With r2SCAN, we obtain for the As$_{Si}$ defect (next to 5 Si, 3 Ta and 2 Ti) in Si$_{8}$Ta$_{3}$Ti in C222, orthorhombic (dopant: As, 6.25%) a density of states within about 0.4 eV of the Fermi level of 0.273 states/eV per atom.
Calculations on BiGa$_{2}$In$_{2}$P$_{3}$ in Cm, monoclinic with PBEsol yield a density of states within about 0.4 eV of the Fermi level of 0.106 states/eV per atom.
With PBE, we obtain for InTe in Fm-3m a density of states within about 0.4 eV of the Fermi level of 0.435 states/eV per atom.
With PBE, we obtain for ordered Nb$_{0.5}$Ta$_{0.5}$Co$_{3}$ in P4/mmm, tetragonal a density of states within about 0.4 eV of the Fermi level of 1.027 states/eV per atom.
Calculations on the As$_{Te}$ defect (next to 3 Ti) in MoSe$_{2}$Te$_{2}$Ti in P3m1, trigonal (1/8 substitution) with rev-vdW-DF2 yield a density of states within about 0.4 eV of the Fermi level of 0.493 states/eV per atom.
With PBE, we obtain for the Pd$_{Cu}$ defect in Heusler Cu$_{2}$InLa (1/16 substitution) a density of states within about 0.4 eV of the Fermi level of 0.446 states/eV per atom.
Calculations on the Zr$_{Ta}$ defect in Si$_{4}$TaTi in F222, orthorhombic (dopant: Zr, 25%) with PBE yield a density of states within about 0.4 eV of the Fermi level of 0.262 states/eV per atom.
With r2SCAN, we obtain for the Ga$_{Cu}$ defect in Co$_{2}$CuS$_{4}$ in I4$_{1}$/amd, tetragonal (1/4 substitution) a density of states within about 0.4 eV of the Fermi level of 0.283 states/eV per atom.
Calculations on NbPt2Si3 in Pmc21 with LDA yield a density of states within about 0.4 eV of the Fermi level of 0.304 states/eV per atom.
With rev-vdW-DF2, we obtain for NbCu2 in Fd-3m (remark: doubtful) a density of states within about 0.4 eV of the Fermi level of 1.256 states/eV per atom.
Calculations on Si substituting for Ge in HfZrGe2S2 in P4mm (25% Si) with WC (remark: doubtful) yield a density of states within about 0.4 eV of the Fermi level of 0.211 states/eV per atom.
With PBE, we obtain for the neutral V$_{Sn}$ defect (next to 4 Sn) in ordered Sn$_{0.5}$Ge$_{0.25}$Si$_{0.25}$ in P3m1, trigonal (supercell size: 32 atoms) a density of states within about 0.4 eV of the Fermi level of 0.252 states/eV per atom.